Compound; System; Functional; Wiberg bond order from Sc to the ligand's sulfuryl O; Lowest Wiberg bond order from Sc to water; Highest Wiberg bond order from Sc to water
Sc(SO4)(H2O)5⁺ (aq); "pentagonal bipyramidal, singlet, ligand bound by 2 sulfuryl O; ligand, in any protonation state: sulfate"; ωB97M-V/SMD//B3LYP-D4 with no outer waters; 0.44; 0.32; 0.36